First-principles data

SiO₂/Si(001), Si atom (bonded to 1 N at 1.83 Å and 3 Si at 2.36 to 2.45 Å; bonded to the added N; 1.9 Å into the Si from the interface) at a Si dangling bond (backed by three Si, a model of the Pb1 centre) with N in place of the Si (charge 0; 1.2 Å into the Si from the interface) in a stack
functional: HSE06
remark: one small model of the interface
ground-state intrinsic atomic orbital (IAO) charge on the silicon atom: 0.35 e

SiO₂/4H-SiC(11̄00) interface, Si atom (bonded to 1 O at 1.66 Å and 3 C at 1.86 to 1.89 Å; 1.2 Å into the 4H-SiC from the interface) in a stack
functional: HSE06
remark: one small model of the interface
ground-state intrinsic atomic orbital (IAO) charge on the silicon atom: 1.29 e